PET-OMat-S (machine-learned potential) run on In3PAs2 (space group P3m1) finished: volume per atom = 28.6 Å³ per atom
r2SCAN+rVV10 run on Ga2Se2Te (space group R3m), on the lattice of Sb2Se2Te (remark: doubtful) finished: electronic DOS in a window of about ±0.2 eV centered on the Fermi energy = 0.308 states/eV per atom
r²SCAN run on Mg6CdZnO8 (space group P2/m), +1.5% biaxial strain in the (010) plane finished: volume per atom = 10.0 Å³ per atom
PET-OMat-S (machine-learned potential) run on gallium dichloride (space group Pnna), +1.5% biaxial strain in the (001) plane finished: E_strain = 0.334 meV per atom, avg. in-plane stress (+ = tension) = 0.096 GPa
r²SCAN run on ScAl3N4 (space group Cm) finished: harmonic average of the effective mass of holes over crystal directions = 3.012 m0
r²SCAN run on RuFe2Pd (space group P4/mmm) (remark: doubtful) finished: volume per atom = 13.6 Å³ per atom
LDA run on SnSi2O6 (space group C2), at 8 GPa finished: volume per atom = 10.8 Å³ per atom
GGA-PBEsol run on iridium monosilicide (space group P213), +0.5% uniaxial strain along [001] finished: E_strain = 0.242 meV per atom, axial stress under uniaxial loading (tensile positive) = 1.217 GPa